Relaxed structures from a DFT study of an ordered monolayer of the sulfonic acid C8H18O3S (R-SO3H → RSO3* + H*, R = octyl, H* on a surface anion) on bare tetragonal SrTiO3(001), SrO-ended

They can include metastable forms, forms that only their symmetry keeps from distorting, and reference structures, such as a clean host or a free molecule. Many lattices were held, and may come from another functional. Learned potentials proposed many of the starting structures, and made any amorphous part.

A slab (16 C, 36 H, 48 O, 2 S, 18 Sr and 12 Ti atoms), relaxed in rev-vdW-DF2 with the first 30 atoms held:
132
Lattice="-5.5023 11.0046 0 -5.5023 -5.5023 0 0 0 42" pbc="T T F"
O -5.509 0.001 1
O -0.007 0.001 1
O -8.251 2.752 1
O -2.748 2.752 1
O -5.509 5.503 1
O -8.251 8.255 1
Sr -5.506 -2.748 1.193
Sr -8.254 0.002 1.193
Sr -2.751 0.002 1.193
Sr -5.506 2.754 1.193
Sr -8.254 5.505 1.193
Sr -5.506 8.256 1.193
O -4.192 -4.062 2.95
Ti -2.753 -2.749 2.918
Ti -5.504 0.002 2.918
Ti -0.002 0.002 2.918
O -4.192 1.441 2.95
Ti -8.255 2.753 2.918
Ti -2.753 2.753 2.918
Ti -5.504 5.505 2.918
O -4.192 6.943 2.95
O -6.817 -1.438 2.958
O -4.065 -1.311 2.951
O -6.943 1.313 2.957
O -1.441 1.313 2.957
O -6.817 4.064 2.958
O -9.568 4.192 2.951
O -4.065 4.192 2.951
O -6.943 6.816 2.957
O -6.817 9.567 2.958
Sr -8.231 0.018 4.932
O -5.47 0.019 4.923
O -2.711 2.645 4.918
O -8.26 2.783 4.922
O -5.594 5.565 4.903
Sr -5.538 -2.707 4.953
O -0.04 0.02 5.015
Sr -2.828 0.067 4.991
Sr -5.496 2.739 4.978
Sr -8.188 5.434 4.989
O -8.233 8.224 5.006
Sr -5.461 8.222 4.951
O -4.002 4.255 6.692
O -6.723 -1.542 6.812
O -4.276 7.037 6.838
Ti -2.771 -2.758 6.874
O -3.996 -1.263 6.936
O -7.046 1.211 6.89
O -6.762 3.995 6.928
Ti -5.46 5.484 6.93
Ti -5.508 10.997 6.875
O -4.283 -3.989 7.035
Ti -5.569 -0.009 6.996
O -4.269 1.498 7.009
Ti -8.231 2.717 6.976
Ti -2.792 2.802 6.974
O -9.515 4.275 6.97
O -1.485 1.213 7.149
O -7.046 6.774 7.097
O -6.75 9.493 7.062
O -5.311 5.418 8.746
Sr -5.649 -2.714 8.834
Sr -2.972 0.068 8.827
O -2.8 3.032 8.802
Sr -5.393 8.181 8.792
O -5.614 -0.095 8.877
O -8.268 2.696 8.874
Sr -8.134 5.332 8.875
Sr -5.461 2.816 9.009
Sr -2.796 5.538 9.02
O -2.998 -2.535 9.136
O -10.694 5.287 9.219
H -8.044 8.081 9.909
H -0.205 0.079 9.997
O -1.663 1.132 10.86
O -6.572 6.965 10.865
O -4.044 1.692 10.969
O -6.531 4.519 10.993
H -3.186 -0.975 11.292
O -4.413 5.828 11.306
H -3.807 -3.247 11.511
S -5.872 5.77 11.451
S -2.723 1.885 11.618
O -2.329 3.26 11.889
H -5.194 -2.292 12.077
C -4.153 -2.581 12.323
C -3.257 -1.341 12.327
H -2.228 -1.631 12.611
H -9.289 5.701 12.665
H -5.485 -4.909 12.841
H -6.295 2.925 12.839
H -4.781 0.071 12.897
C -3.76 -0.203 13.214
C -2.892 1.058 13.221
C -6.184 5.861 13.215
H -7.271 5.991 13.325
C -10.02 6.142 13.373
H -5.685 6.789 13.534
C -4.148 -3.398 13.622
H -1.866 0.865 13.573
H -9.818 3.382 13.589
H -6.848 0.65 13.688
C -6.506 3.37 13.824
H -7.581 3.63 13.814
H -4.62 4.466 13.751
H -3.333 1.831 13.869
H -6.006 9.303 13.93
C -5.679 4.65 14.004
H -8.644 7.655 14.084
H -3.834 -0.552 14.261
C -4.983 9.341 14.339
H -4.844 -2.959 14.359
H -7.205 -1.705 14.434
C -10.074 5.282 14.635
C -7.044 1.038 14.706
H -8.129 1.259 14.733
C -6.256 2.332 14.918
H -5.175 2.095 14.965
H -5.703 4.942 15.071
H -9.084 5.297 15.13
H -4.957 8.712 15.244
H -5.278 -5.272 15.357
C -7.438 -1.372 15.462
H -3.027 4.303 15.482
H -5.626 -0.228 15.737
C -6.719 -0.049 15.731
H -6.511 2.763 15.907
H -2.101 2.093 16.252
H -5.995 -2.676 16.457
C -1.576 3.038 16.468
H -6.971 0.311 16.748
H -1.842 3.339 17.495

A slab (16 C, 36 H, 48 O, 2 S, 18 Sr and 12 Ti atoms), relaxed in rev-vdW-DF2 with the first 30 atoms held:
132
Lattice="-5.5023 11.0046 0 -5.5023 -5.5023 0 0 0 42" pbc="T T F"
O -5.509 0.001 1
O -0.007 0.001 1
O -8.251 2.752 1
O -2.748 2.752 1
O -5.509 5.503 1
O -8.251 8.255 1
Sr -5.506 -2.748 1.193
Sr -8.254 0.002 1.193
Sr -2.751 0.002 1.193
Sr -5.506 2.754 1.193
Sr -8.254 5.505 1.193
Sr -5.506 8.256 1.193
O -4.192 -4.062 2.95
Ti -2.753 -2.749 2.918
Ti -5.504 0.002 2.918
Ti -0.002 0.002 2.918
O -4.192 1.441 2.95
Ti -8.255 2.753 2.918
Ti -2.753 2.753 2.918
Ti -5.504 5.505 2.918
O -4.192 6.943 2.95
O -6.817 -1.438 2.958
O -4.065 -1.311 2.951
O -6.943 1.313 2.957
O -1.441 1.313 2.957
O -6.817 4.064 2.958
O -9.568 4.192 2.951
O -4.065 4.192 2.951
O -6.943 6.816 2.957
O -6.817 9.567 2.958
O -2.772 -2.748 4.928
O -5.506 0.002 4.94
O -8.282 2.723 4.912
O -5.472 5.512 4.901
Sr -5.442 -2.7 4.975
Sr -2.814 -0.07 4.972
Sr -8.242 0.073 4.976
O -0.043 0.072 4.998
O -2.667 2.679 4.996
Sr -5.576 2.755 4.963
Sr -8.227 5.527 4.956
Sr -5.49 8.214 4.958
Ti -2.75 2.748 6.835
O -7.029 4.262 6.797
O -4.237 -1.47 6.907
O -1.501 -1.217 6.949
O -6.756 1.507 6.914
O -9.801 3.991 6.906
O -4.226 3.96 6.89
Ti -10.997 5.488 6.87
Ti -5.49 5.497 6.919
O -6.741 7.024 6.891
O -7.009 -1.28 6.987
Ti -5.528 0.036 7.012
O -3.987 1.272 6.975
Ti -8.248 2.797 6.991
O -9.523 6.744 6.983
O -3.991 6.75 6.962
Ti -8.231 8.246 7.01
O -1.267 1.474 7.218
O -5.586 5.395 8.734
Sr -5.449 -2.646 8.816
Sr -2.846 -0.065 8.777
O -2.751 -2.721 8.88
O -5.5 0.005 8.902
O -8.186 2.83 8.862
Sr -5.522 2.843 8.901
Sr -8.148 5.526 8.912
Sr -2.798 5.573 8.877
Sr -5.432 8.127 8.891
O -10.72 5.232 9.102
O -2.89 2.955 9.18
H -0.243 -0.003 9.885
H -2.851 2.785 10.148
O -4.33 6.493 10.858
O -1.734 0.226 11.023
O -5.842 -3.29 11.213
O -5.24 4.198 11.228
O -6.748 6.172 11.201
S -5.391 5.643 11.486
S -1.439 1.441 11.839
O -2.635 2.234 12.105
H -7.987 -0.45 12.179
H -5.636 -1.045 12.351
H -3.808 -2.623 12.522
H -9.865 5.913 12.485
H -2.956 -1.091 12.583
H -5.417 9.994 12.647
H -7.91 1.04 13.137
C -3.354 -1.898 13.221
C -8.046 -0.055 13.209
H -5.261 0.458 13.205
C -10.584 5.411 13.158
C -5.119 5.861 13.25
H -6.957 8.053 13.276
C -5.55 -0.599 13.359
C -0.779 0.828 13.382
H -8.084 4.502 13.377
H -5.023 6.95 13.389
H -4.082 4.02 13.676
H -6.051 5.532 13.735
C -3.913 5.102 13.8
H -1.613 0.323 13.895
H -9.039 3.129 13.939
H -6.006 -3.776 13.957
C -6.921 -0.684 14.03
C -7.713 8.435 13.977
C -4.444 -1.335 14.132
H -7.171 -1.75 14.194
C -8.676 4.131 14.237
H -6.142 3.156 14.307
C -9.871 5.059 14.463
H -8.073 7.579 14.574
H -4.888 -2.164 14.719
H -7.222 9.131 14.678
H -3.99 -0.661 14.884
H -3.891 5.3 14.889
H -9.525 5.992 14.946
H -6.886 -0.222 15.037
H -7.074 1.977 15.227
H -3.978 2.146 15.233
H -5.077 10.092 15.172
C -6.64 2.992 15.282
C -7.768 4.009 15.461
H -7.337 5.005 15.687
H -4.876 0.987 16.237
C -4.477 2.013 16.208
H -8.372 3.737 16.348
C -5.596 3.037 16.398
H -5.166 4.055 16.447
H -3.71 2.097 16.994
H -6.093 2.87 17.371

A slab (16 C, 36 H, 48 O, 2 S, 18 Sr and 12 Ti atoms), relaxed in rev-vdW-DF2 with the first 30 atoms held:
132
Lattice="-5.5023 11.0046 0 -5.5023 -5.5023 0 0 0 42" pbc="T T F"
O -5.509 0.001 1
O -0.007 0.001 1
O -8.251 2.752 1
O -2.748 2.752 1
O -5.509 5.503 1
O -8.251 8.255 1
Sr -5.506 -2.748 1.193
Sr -8.254 0.002 1.193
Sr -2.751 0.002 1.193
Sr -5.506 2.754 1.193
Sr -8.254 5.505 1.193
Sr -5.506 8.256 1.193
O -4.192 -4.062 2.95
Ti -2.753 -2.749 2.918
Ti -5.504 0.002 2.918
Ti -0.002 0.002 2.918
O -4.192 1.441 2.95
Ti -8.255 2.753 2.918
Ti -2.753 2.753 2.918
Ti -5.504 5.505 2.918
O -4.192 6.943 2.95
O -6.817 -1.438 2.958
O -4.065 -1.311 2.951
O -6.943 1.313 2.957
O -1.441 1.313 2.957
O -6.817 4.064 2.958
O -9.568 4.192 2.951
O -4.065 4.192 2.951
O -6.943 6.816 2.957
O -6.817 9.567 2.958
O -2.778 -2.753 4.926
O -5.5 0.005 4.942
O -8.284 2.723 4.911
O -5.471 5.508 4.9
Sr -5.441 -2.7 4.976
Sr -2.813 -0.072 4.97
Sr -8.24 0.075 4.975
O -0.038 0.075 4.996
O -2.668 2.676 4.997
Sr -5.577 2.76 4.959
Sr -8.227 5.529 4.952
Sr -5.493 8.217 4.959
Ti -2.744 2.752 6.835
O -7.037 4.265 6.794
O -4.241 -1.474 6.91
O -1.506 -1.218 6.93
O -6.75 1.511 6.91
O -9.809 3.982 6.911
O -4.228 3.952 6.894
Ti -10.994 5.49 6.87
Ti -5.491 5.499 6.917
O -6.737 7.026 6.889
O -7.009 -1.276 6.984
Ti -5.516 0.046 7.011
O -3.976 1.268 6.989
Ti -8.252 2.797 6.989
O -9.517 6.733 6.986
O -3.987 6.741 6.959
Ti -8.232 8.245 7.011
O -1.254 1.481 7.224
O -5.596 5.392 8.731
Sr -5.471 -2.596 8.825
Sr -2.8 -0.078 8.784
O -2.751 -2.728 8.877
O -5.51 0.006 8.904
O -8.185 2.825 8.86
Sr -5.515 2.837 8.893
Sr -8.151 5.51 8.896
Sr -2.792 5.581 8.874
Sr -5.449 8.118 8.912
O -10.774 5.175 9.094
O -2.859 2.97 9.199
H -5.562 -5.305 9.87
H -2.824 2.79 10.166
O -4.325 6.459 10.852
O -5.872 -3.75 11.039
O -2.086 0.032 11.195
O -5.24 4.163 11.209
O -6.742 6.142 11.203
S -5.386 5.607 11.476
S -1.517 1.235 11.844
O -2.511 2.263 12.133
H -2.481 4.913 12.15
H -5.667 -1.505 12.411
H -9.986 5.565 12.384
H -2.922 -1.485 12.746
H -5.592 9.73 12.762
H -3.736 -3.034 12.88
H -5.233 0.105 12.998
H -7.856 0.919 13.077
C -8.026 -0.17 13.17
C -10.673 5.17 13.154
C -5.1 5.81 13.237
C -5.563 -0.898 13.33
H -8.116 4.314 13.32
C -0.79 0.68 13.379
H -4.992 6.897 13.379
C -3.344 -2.192 13.48
H -4.093 3.956 13.671
H -6.03 5.485 13.729
C -3.899 5.036 13.777
H -5.919 -3.908 13.868
H -6.939 7.823 13.852
C -6.927 -0.818 14.013
H -1.62 0.274 13.981
H -9.052 2.962 13.96
C -4.492 -1.524 14.235
C -8.686 3.976 14.208
H -7.248 -1.846 14.266
H -6.129 3.038 14.261
C -9.873 4.913 14.431
C -7.747 8.312 14.414
H -9.501 5.881 14.816
H -4.967 -2.273 14.903
H -4.084 -0.753 14.915
H -3.858 5.247 14.863
H -6.836 -0.283 14.978
H -7.307 9.141 14.996
H -8.137 7.583 15.145
H -7.042 1.873 15.218
H -3.958 2.051 15.189
C -6.616 2.892 15.245
H -5.029 10.002 15.218
C -7.749 3.903 15.414
H -7.323 4.909 15.598
H -4.831 0.922 16.249
C -4.438 1.949 16.177
C -5.561 2.972 16.349
H -8.332 3.654 16.322
H -5.136 3.992 16.368
H -3.658 2.066 16.945
H -6.048 2.828 17.332
